At the PBE+D3(BJ) level, ordered W0.5Mo0.5SeS in P-6m2, #187 (2 + 2 superlattice) shows an elastic tensor component C33 of 66.32 GPa, an elastic tensor component C44 of 22.49 GPa, a highest Gamma-point phonon wavenumber of the calculated cell of 455.2 cm-1 and a Poisson's ratio (Hill) of 0.196.

According to GGA-PBEsol, ordered In0.5Ga0.5P0.5As0.5 in P-4m2, #115 (2 + 2 superlattice) has an elastic tensor component C33 of 103.2 GPa, an elastic tensor component C44 of 46.31 GPa, a Poisson's ratio (Hill) of 0.273, a hardness (Vickers, empirical estimate) of 5.503 GPa, a longitudinal sound speed in the polycrystalline material of 4.813 km s⁻¹ and a polycrystalline shear wave velocity of 2.690 km s⁻¹.

At the GGA-PBE level, AgNi2In in P4/mmm, #123 shows an elastic tensor component C33 of 156.9 GPa, an elastic tensor component C44 of 81.57 GPa, a highest Gamma-point phonon wavenumber of the calculated cell of 213.9 cm-1, a Poisson's ratio (Hill) of 0.322, a longitudinal sound speed in the polycrystalline material of 4.561 km s⁻¹ and a polycrystalline shear wave velocity of 2.335 km s⁻¹.